First-principles data

compound, space group, system, functional, phonon frequency below which 50% of the heat is carried for a grain size of 100 nm [cm⁻¹], phonon frequency below which 90% of the heat is carried for a grain size of 100 nm [cm⁻¹]
MnSc2S4, Fd-3m, at 300 K, DFT (r2SCAN), 69, 190
BaTa2O6, C2/m, at 600 K, DFT (r2SCAN), 81, 542
Sr3MnTi2O9, No. 164, T/K = 300, r2SCAN+U, 172, 385
erbium oxysulfide, No. 164, T/K = 600, DFT (r2SCAN), 87, 184
Er2MgSe4, Fd-3m, at 600 K, r2SCAN+rVV10, 39, 108
Lu15ScO24, No. 5, T/K = 600, DFT (r2SCAN), 57, 123
double perovskite Ca2ScSbO6, -, T/K = 600, DFT (r2SCAN), 91, 280
La2MnZnAs2O2, No. 115, T/K = 300, DFT (r2SCAN), 76, 339